First-principles data

RhZr₆As₂ (P31m), neutral antisite As on the Zr sublattice (14-fold site), relative to the pure elements, supercell of 27 atoms by MACE-MPA-0 (machine-learned potential) → E_f 0.3 eV
ZrTiPd14 (P4/mmm), neutral Pd vacancy (site 1 of 5), 32-atom cell, from the pure elements by SevenNet-l3i5 (machine-learned potential) → E_f 0.9 eV
Al₆Cu₃Sr₂ (P31m), neutral antisite Al on the Cu sublattice, relative to the pure elements, supercell of 33 atoms by r2SCAN+rVV10 → E_f 0.1 eV
Y4CSn2 (I4/mmm), neutral C vacancy, 35-atom cell, from the pure elements by r2SCAN → E_f 1.8 eV
Co₃ZrSi₂ (P6/mmm), neutral Co vacancy, relative to the pure elements, supercell of 36 atoms by SOGGA11 (remark: doubtful: it includes the strain energy of another functional's geometry) → E_f 1.4 eV
ordered CsMg₀.₅Cd₀.₅P (P-4m2), neutral P vacancy, relative to the pure elements, supercell of 24 atoms by r2SCAN → E_f 3.0 eV
Al₅PtCo₂Ir₂ (C2/m), neutral Al vacancy (next to 6 Al, 3 Co, 3 Ir and 2 Pt), relative to the pure elements, supercell of 30 atoms by r2SCAN → E_f 2.6 eV
Au₂PtY (I-4m2), neutral Au vacancy (site 2 of 2), relative to the pure elements, supercell of 36 atoms by SevenNet-0 (machine-learned potential) → E_f 0.5 eV
ZnNb₄Ti₄ (I4/mmm), neutral antisite Zn on the Nb sublattice, relative to the pure elements, supercell of 27 atoms by r2SCAN+D3(BJ) → E_f -0.1 eV
Na₂SO₃ (P-3), neutral S vacancy, relative to the pure elements, supercell of 36 atoms by TPSS (remark: doubtful: it includes the strain energy of another functional's geometry) → E_f 9.1 eV
ordered Mg₀.₂Hg₀.₄Zn₀.₄Te (Cm), neutral antisite Hg on the Zn sublattice (site 1 of 2), relative to the pure elements, supercell of 30 atoms by r2SCAN → E_f 0.6 eV
Al₃GaIn₂P₆ (P3m1), neutral P vacancy (site 1 of 6), relative to the pure elements, supercell of 36 atoms by HSE06 (remark: doubtful: it includes the strain energy of another functional's geometry) → E_f 2.9 eV